1. F_O in low-density a-InGaZnO4 (5.24 g/cm³), O site, original bond lengths 1.87 Å (Ga), 2.11 Å (In), 2.15 Å (In): HISS (remark: a learned potential made the glass; not checked against measurements; one site in one model; in a larger cell the conduction band may take its electrons) transition level (+1/-1) below Ec -0.49 eV